First-principles data

NiCl₂(101̄4), reaction Ni(PEt3)* + 2 Cl* → Ni vacancy + NiCl2(PEt3)(g) at a top Ni atom (originally bonded to 5 Cl), A = 1.44 nm² per surface cell by r2SCAN+rVV10 (remark: not checked against measurements; a structure isn't fully relaxed; another spin state is close in energy) -> energy required for desorption of the etch product 3.43 eV
the reaction Rh(C2H4)2(Cp)* → Rh(cyclo[CCHCHCHCH])(C2H4)2* + H* on Rh(111) precovered with 3.8 NH per nm², 1.57 nm² cell by harmonic transition-state theory on rev-vdW-DF2 (remark: this method missed its lab check on clean surfaces' barriers; may be too fast, as any rise to the separated fragments isn't counted) -> lg(k_fwd/s⁻¹) at 200 °C 7.6, lg(k_fwd/s⁻¹) at 300 °C 8.5, lg(k_fwd/s⁻¹) at 400 °C 9.2